First-principles data

RuO4 adsorbed on α-cristobalite SiO2(101) with 4.9 OCH3 per nm² (1.63 nm² cell) was studied in ωB97M-V//r2SCAN+rVV10 (remark: not checked against measurements), where its non-dissociative adsorption energy (negative if bound) equals -0.48 eV.
Within rev-vdW-DF2//r2SCAN+rVV10, MoCl5 adsorbed on a full inhibitor layer of bis(dimethylamino)dimethylsilane (bound by SiMe2(NMe2)2 → SiC4H12N* + C2H6N*; 1.3 per nm²) on bare cubic TaN(100), distorted (1.54 nm² cell) (remark: not checked against measurements; its electronic state is in doubt; the ideal slab's distortion is peculiar to this cell) is found to have a non-dissociative adsorption energy (negative if bound) of -5.30 eV.
Within ωB97M-V//r2SCAN+rVV10, MoO2Cl2 adsorbed on a full inhibitor layer of butanethiol (bound by BuSH + OH* → C4H9S* + H2O; 3.8 per nm²) on OH-terminated monoclinic HfO2(-111) (2.3 terminal and 2.3 bridging OH nm⁻²) (lateral cell area: 1.31 nm²) (remark: not checked against measurements) is found to have a non-dissociative adsorption energy (negative if bound) of -1.26 eV.
(cyclopentadienyl)tris(dimethylamido)zirconium adsorbed on a full inhibitor layer of aniline (bound by aniline → C6H6N* + ½ H2; 2.7 per nm²) on clean W(110) (lateral cell area: 1.48 nm²) was studied in r2SCAN+rVV10 (remark: not checked against measurements), where its non-dissociative adsorption energy (negative if bound) equals -1.03 eV.
Tricarbonyl(cycloheptatriene)molybdenum adsorbed on a full inhibitor layer of 3-hexyne (bound by hexyne → C6H9* + ½ H2; 2.8 per nm²) on clean TiN (100) facet (lateral cell area: 1.78 nm²) was studied in r2SCAN+rVV10 (remark: not checked against measurements), where its non-dissociative adsorption energy (negative if bound) equals -0.68 eV.
Within optB88-vdW//r2SCAN+rVV10, (2,4-dimethylpentadienyl)(ethylcyclopentadienyl)ruthenium adsorbed on a full inhibitor layer of aniline (bound by aniline → C6H6N* + ½ H2; 5.4 per nm²), less one molecule per cell, on bare Cu(111) (1.48 nm² cell) (remark: not checked against measurements) is found to have a non-dissociative adsorption energy (negative if bound) of -0.81 eV.
HfCl4 adsorbed on a full inhibitor layer of butanethiol (bound by BuSH → C4H9S* + ½ H2; 6.5 per nm²), less one molecule per cell, on clean NiAl (110) facet (lateral cell area: 0.92 nm²) was studied in optB88-vdW//r2SCAN+rVV10 (remark: not checked against measurements; the reference layer relaxed to a lower form), where its non-dissociative adsorption energy (negative if bound) equals -0.54 eV.
Within optB88-vdW//r2SCAN+rVV10, bis(acetylacetonato)dicarbonylruthenium adsorbed on a full inhibitor layer of acetic acid (bound by AcOH → C2H3O2* + ½ H2; 7.6 per nm²), less one molecule per cell, on clean Ru(0001) (lateral cell area: 1.57 nm²) (remark: not checked against measurements) is found to have a non-dissociative adsorption energy (negative if bound) of -1.10 eV.
MoO2Cl2 adsorbed on a full inhibitor layer of (dimethylamino)trimethylsilane (bound by SiMe3(NMe2) → SiC3H9* + C2H6N*; 1.1 per nm²), less one molecule per cell, on 0.50 ML O/Mo(110) in the (2×1) phase (3-fold hollow sites) (lateral cell area: 1.82 nm²) was studied in rev-vdW-DF2//r2SCAN+rVV10 (remark: not checked against measurements), where its non-dissociative adsorption energy (negative if bound) equals -2.23 eV.
Within optB88-vdW//r2SCAN+rVV10, MoO2Cl2 adsorbed on a full inhibitor layer of (dimethylamino)trimethylsilane (bound by SiMe3(NMe2) → SiC5H14N* + ½ H2; 2.0 per nm²), less one molecule per cell, on clean Rh(111) (lateral cell area: 0.99 nm²) (remark: not checked against measurements; its electronic state is in doubt; r2SCAN+rVV10's magnetism here may be an artefact) is found to have a non-dissociative adsorption energy (negative if bound) of -2.35 eV.
Within rev-vdW-DF2//r2SCAN+rVV10, MoCl5 adsorbed on a full inhibitor layer of CF3COOH (bound by CF3COOH + OH* → C2O2F3* + H2O; 3.6 per nm²), less one molecule per cell, on a-Al2O3 with a surface OH coverage of 7.2 per nm² (lateral cell area: 1.11 nm²) (remark: not checked against measurements; one patch of a glass that a learned potential made; the slab has a lower form) is found to have a non-dissociative adsorption energy (negative if bound) of -0.98 eV.
H2 adsorbed on amorphous WO3 with 4.1 OH per nm² (a model of tungsten's native oxide), carrying the product of O-H* + Ru(acac)3 → O-Ru(acac)2* + Hacac (1.46 nm² cell) was studied in HSE06-D3(BJ)//r2SCAN+rVV10 (remark: not checked against measurements; one patch of a glass that a learned potential made; the precursor's own reaction is doubtful), where its non-dissociative adsorption energy (negative if bound) equals -0.10 eV.
Within r2SCAN+rVV10, H2 adsorbed on Si(100)-(2×1), with one H on each dimer atom, carrying the product of RuO4 → RuO3* + O* (with further changes of bonds, opening one of the surface's Si-Si bonds, with one of its O inserted into a bond of the surface) (lateral cell area: 1.18 nm²) (remark: not checked against measurements; the precursor's own reaction is doubtful; the reference surface relaxed to a lower form) is found to have a non-dissociative adsorption energy (negative if bound) of -0.07 eV.
HfCl4 adsorbed on a full inhibitor layer of butanethiol (bound by BuSH → C4H9S* + ½ H2; 5.7 per nm²), less one molecule per cell, on clean Ir(111) (lateral cell area: 1.59 nm²) was studied in rev-vdW-DF2//r2SCAN+rVV10 (remark: not checked against measurements), where its non-dissociative adsorption energy (negative if bound) equals -0.64 eV.
H2 adsorbed on β-Si3N4(0001) with 6.0 OH and 6.0 NH per nm², carrying the product of O-H* + Mo(C6H6)2 → O-Mo(C6H6)(C6H6·H)* (1.50 nm² cell) was studied in HSE06-D3(BJ)//r2SCAN+rVV10 (remark: not checked against measurements; the slab has a lower form), where its non-dissociative adsorption energy (negative if bound) equals -0.10 eV.
Tetrakis(dimethylamido)hafnium adsorbed on a full inhibitor layer of bis(dimethylamino)dimethylsilane (bound by SiMe2(NMe2)2 + H* → SiC4H12N* + C2H7N; 1.9 per nm²) on disordered RuO2 layer on Ru(0001), with 3.8 OH per nm² (a model of ruthenium's native oxide) (1.57 nm² cell) was studied in optB88-vdW//r2SCAN+rVV10 (remark: not checked against measurements; a surface atom is drawn up, over an unknown barrier; includes a rearrangement of the surface; its electronic state is in doubt; one patch of a glass that a learned potential made), where its non-dissociative adsorption energy (negative if bound) equals -1.13 eV.